Calculated properties

tetragonal MgNa₂F₄ in I4/mmm, no. 139 was studied in r2SCAN meta-GGA, where its density equals 2.80 g/cm3, its energy relative to competing phases equals 59 meV atom⁻¹ and its cohesive energy equals 4.35 eV atom⁻¹. Within r2SCAN+D4, orthorhombic HfNAt in Pmmn, no. 59 is found to have a density of 8.86 g/cm3 and an energy relative to competing phases of -100 meV atom⁻¹. Within r2SCAN meta-GGA, BaCrBeP2 in I-4m2 is found to have a density of 4.39 g/cm3, an energy relative to competing phases of 73 meV atom⁻¹, a cohesive energy of 4.00 eV atom⁻¹ and a N(E_F) of 0.35 per eV per atom. Sc2O2Se in I4/mmm was studied in r2SCAN+rVV10, where its density equals 4.57 g/cm3 and its cohesive energy equals 6.58 eV atom⁻¹.